A sheet of Hf3Pt2Se10 (C2/m) (1L) was studied in r2SCAN+D3(BJ), where its calculated band gap equals 1.01 eV. Within r²SCAN, AlScTiZr(100) surface (P4/nmm) (6.2 Å thick film) is found to have a calculated band gap of 0.00 eV. Within HSE, AgAu2RhSc4(11-20) surface (R-3m) (4.7 Å thick film) is found to have a calculated band gap of 0.00 eV. When InSbSe3 (α, orthorhombic) is measured, the band gap is 1.1 eV. Within TM, InSbSe3 (Cmc21) is found to have a calculated band gap of 0.44 eV. In the lab, bulk GaSb (F-43m) shows a band gap of 0.73 eV (298 K). Within DFT-LDA, the (001) surface plane of GaSb (gallium(III) antimonide) (P42/mnm) (8.7 Å thick film) is found to have a calculated band gap of 0.63 eV. La2OSn(100) surface (P4/nmm) (9.4 Å thick film) was studied in GGA-PBEsol, where its calculated band gap equals 0.00 eV. Within r2SCAN0, As3CsMgZn3 (Pmm2) is found to have a calculated band gap of 1.87 eV. Within evGW@r2SCAN, Br4Cl4LiMn2Na3 (Pm) is found to have a calculated band gap of 6.64 eV.